Simulation summary

| formula | space group | method | remark | highest phonon wavenumber at q = 0 (without LO–TO splitting) [1/cm] |
|---|---|---|---|---|
| SnGaBO4 | Pnma | MACE-MPA-0 (machine-learned potential) | without LO-TO splitting | 1229 |